LaMgPt2Zn2 (space group P-3m1); vdW-DF2; B0: 78 GPa
Ba2AuN (space group R-3m); PET-MAD-S 1.6 (machine-learned potential); B0: 38 GPa
CuHf2NZr (space group P4/mmm); PET-OMAD-S (machine-learned potential); B0: 160 GPa
NbIrP (space group P-62m); PET-MAD-S 1.6 (machine-learned potential); B0: 246 GPa
C2O6RbSc (space group R-3); SevenNet-0 (machine-learned potential); B0: 42 GPa
AuC2PV4 (space group P-6m2); PET-OMat-S (machine-learned potential); B0: 188 GPa
Mo2Nb (space group P4/mmm); PET-OMat-S (machine-learned potential); B0: 225 GPa
CuPtSb2 (space group P-3m1); PET-OMAD-S (machine-learned potential); B0: 100 GPa
AlCuMo5Ru (space group Pmm2); DFT (PBEsol); B0: 253 GPa
BPSi2 (space group I-42d); PET-MAD-S 1.6+D3(BJ) (machine-learned potential); B0: 129 GPa
AgPd5Te (space group P4/mmm); PET-OMat-S (machine-learned potential); B0: 126 GPa
CaRaSe2 (space group R-3m); DFT (PBEsol); B0: 43 GPa
TiW2MoS2Se6 (space group Pmm2); rVV10; B0: 50 GPa
Cd2Hg4SeS5 (space group Cm); Stillinger-Weber (force field); B0: 64 GPa
Ca4GeSi3Zn4 (space group Imm2); PET-OMat-S (machine-learned potential); B0: 45 GPa
MgCdZn4S6 (space group P3m1); DFT (PBEsol); B0: 70 GPa
CsF6HfLi (space group P312); DFT (PBEsol); B0: 24 GPa
CrMn2Ni (space group Fm-3m); PET-OMat-S (machine-learned potential); B0: 135 GPa
SrLa2ZrO6 (space group R3); SevenNet-l3i5 (machine-learned potential); B0: 101 GPa
MnV4W (space group F-43m); MACE-MPA-0 (machine-learned potential); B0: 153 GPa
As2CoLaNi (space group I-4m2); DFT (PBEsol); B0: 113 GPa
Al6HfOs3Ti2 (space group Imm2); DFT (PBEsol); B0: 183 GPa
MoNiAl2 (space group P4/mmm); SevenNet-l3i5 (machine-learned potential) (remark: doubtful: it relaxed to a cell whose proportions differ from the given one's by over 8%); B0: 159 GPa
BeHg3TeS3 (space group R3m); PET-OMat-S (machine-learned potential); B0: 43 GPa
FeInAl2 (space group I4/mmm); SevenNet-0 (machine-learned potential); B0: 81 GPa
Ba2PdAgC (space group P4/mmm); DFT (PBEsol); B0: 53 GPa
zinc-blende CdTe (space group F-43m); DFT (PBEsol); B0: 42 GPa; vs observed: bulk modulus 42.1 GPa
B2NP (space group I-42d); PET-OMAD-S (machine-learned potential); B0: 232 GPa
NbRu4Ta3 (space group Imm2); PET-OMAD-S (machine-learned potential); B0: 251 GPa
AgCuMgSc (space group F-43m); HSE06 hybrid DFT; B0: 76 GPa
Zn3STe2 (space group Cmc21); Stillinger-Weber (force field); B0: 83 GPa
CuIr2Rh (space group Pmm2); PET-OMat-S (machine-learned potential); B0: 258 GPa